Calculated properties

| Crystal | Space group | Method | Remark | Result |
|---|---|---|---|---|
| strontium ruthenium iridium arsenide SrRuIrAs₂ | I-4m2, no. 119 | PET-OMAD-S (machine-learned potential) | - | c44 17.19 GPa; Poisson's ratio (Hill) 0.314; longitudinal wave speed c_L in a polycrystal 3.695 km/s; transverse sound velocity v_t of the polycrystalline aggregate 1.925 km/s; Debye temperature Θ_D from the average sound velocity 238.0 K |
| Ge3 O8 Sn1 | Pmmm, no. 47 | HSE | - | calculated minimum direct energy gap 3.129 eV |
| KLi2Sb | R3m | BLYP | - | c33 33.11 GPa; c44 2.90 GPa; Poisson's ratio (Hill) 0.247 |
| AgSc2In | Pmmm | HSE | - | density of electronic states g(E) within roughly 0.2 eV on either side of the Fermi level 0.486 states/eV per atom; mean carrier speed at the Fermi energy 4.872 10⁵ m/s; Hill-averaged shear modulus G_H 46.17 GPa; Hill-averaged Young's modulus 116.1 GPa; Poisson's ratio (Hill) 0.257; longitudinal wave speed c_L in a polycrystal 4.822 km/s |
| strontium calcium gold antimonide SrCaAuSb | F-43m, no. 216 | evGW0@r2SCAN | - | calculated minimum direct energy gap 0.816 eV |
| Ca2 In2 La4 O1 S1 | I4/mmm, no. 139 | HISS | - | mean atomic volume 28.6 Å3/atom |
| lutetium lead iodide Lu₂PbI₂ | R-3m, no. 166 | rVV10 | - | density of electronic states g(E) within roughly 0.2 eV on either side of the Fermi level 0.142 states/eV per atom; Hill-averaged shear modulus G_H 14.41 GPa; Hill-averaged Young's modulus 36.59 GPa; c11 56.65 GPa; c12 18.23 GPa; c13 14.51 GPa |
| titanium aluminum oxide Ti₆Al₂O | P-3m1, no. 164 | GGA-PBEsol | doubtful: the cell is unstable against strain in DFT | c11 155.2 GPa; c12 181.1 GPa; c13 73.02 GPa; c33 278.4 GPa; c44 51.01 GPa |
| MoIr₅Al₄ intermetallic | P4/mmm, no. 123 | BEEF-vdW | - | enthalpy of formation -0.81 eV per atom |
| stranskiite (CuZn₂As₂O₈) | - | mTASK | - | maximum spin magnetic moment on a single atom 0.697 μ_B |
| Al1 As1 Ga1 In5 Sb6 | Cm, no. 8 | HISS | - | calculated energy gap 0.80 eV |
| As1 Au2 Cs4 P1 | Amm2, no. 38 | r2SCAN+D3(BJ)-ATM | - | calculated minimum direct energy gap 1.175 eV |